Crystal	Space group	Case	Functional	Remark	Result
Ta2WVC4	Amm2	-	r2SCAN	doubtful	room-temperature resistivity 94.7 micro-ohm cm
ZrTiGe	I4/mmm	-	PBEsol	-	bulk modulus 137 GPa
Sc3Sb2Se	P-3m1	-	HSE06	doubtful: it includes the strain energy of another functional's geometry	ΔEf -1.34 eV atom⁻¹
LaLuV2O8	I-4m2	-	CHGNet 0.3.0 (machine-learned potential)	without LO-TO splitting	highest phonon wavenumber at q = 0 (without LO–TO splitting) 838 cm-1
L12 TiIr3	Pm-3m	at 5 GPa	PBEsol	without LO-TO splitting	highest phonon wavenumber at q = 0 (without LO–TO splitting) 227 cm-1
Co2CrS4	P-42m	-	rVV10	-	elastic constant C13 20.15 GPa; elastic constant C33 31.31 GPa; elastic constant C44 5.32 GPa; frequency of the highest optical mode at Γ in the computed cell 465.6 cm-1; max. atomic spin moment ms 0.750 μB; polycrystalline Poisson's ratio ν (Hill average) 0.315
Rb2LiBi	Cmcm	+2% biaxial strain in the (001) plane	DSH	-	theoretical minimum direct band gap 1.331 eV
ZrSi2Ge	I4/mmm	-	PBEsol	-	mean density of states in a window of roughly ±0.2 eV centred on EF 0.519 states/eV per atom; Fermi velocity averaged over the Fermi surface 5.456 10⁵ m/s; elastic constant C11 157.5 GPa; elastic constant C12 147.4 GPa; elastic constant C13 64.19 GPa; elastic constant C33 171.0 GPa